## AuN₄NaO₁₂ (P2₁/c)
r2SCAN meta-GGA results
mean Bader charge (Na): 0.92 e
mean Bader charge (Au): 1.32 e
mean Bader charge (N): 0.90 e
mean Bader charge (O): -0.49 e

## Ba₃IrO₆Y (R3̄c)
r2SCAN meta-GGA results
mean Bader charge (Ba): 1.53 e
mean Bader charge (Y): 2.10 e
mean Bader charge (Ir): 1.24 e
mean Bader charge (O): -1.32 e

## Y8Ag2Ga (C2/m)
r2SCAN meta-GGA results
mean Bader charge (Y): 1.06 e
mean Bader charge (Ag): -2.82 e
mean Bader charge (Ga): -2.87 e

## La6BiAs2Se3 (C2/m)
r2SCAN+rVV10 results
mean Bader charge (La): 1.59 e
mean Bader charge (Bi): -1.57 e
mean Bader charge (As): -1.80 e
mean Bader charge (Se): -1.46 e

## CoFe₂Ni₈ (C2/m)
r2SCAN meta-GGA results
mean Bader charge (Fe): 0.47 e
mean Bader charge (Co): 0.06 e
mean Bader charge (Ni): -0.13 e

## TlBa2LaSe4 (P2/m)
r2SCAN+rVV10 results
mean Bader charge (Tl): 0.49 e
mean Bader charge (Ba): 1.43 e
mean Bader charge (La): 1.86 e
mean Bader charge (Se): -1.30 e

## Sc₃Te (Cmcm)
r2SCAN meta-GGA results
mean Bader charge (Sc): 0.70 e
mean Bader charge (Te): -2.10 e

## Mg5RhAg4 (P4/mmm)
r2SCAN meta-GGA results
mean Bader charge (Mg): 1.56 e
mean Bader charge (Rh): -1.98 e
mean Bader charge (Ag): -1.45 e

## CaGa₃Mn (I4̄m2)
r2SCAN meta-GGA results
mean Bader charge (Ca): 1.39 e
mean Bader charge (Mn): 0.38 e
mean Bader charge (Ga): -0.59 e

## Au₃Cr (I4/mmm)
r2SCAN meta-GGA results
mean Bader charge (Cr): 1.02 e
mean Bader charge (Au): -0.34 e

## NbSi₄Ta (C2/m)
r2SCAN meta-GGA results
mean Bader charge (Ta): 0.94 e
mean Bader charge (Nb): 0.91 e
mean Bader charge (Si): -0.46 e

## Bi3O2(AsO4)2 (P-1)
r2SCAN meta-GGA results
mean Bader charge (Bi): 2.12 e
mean Bader charge (As): 2.82 e
mean Bader charge (O): -1.20 e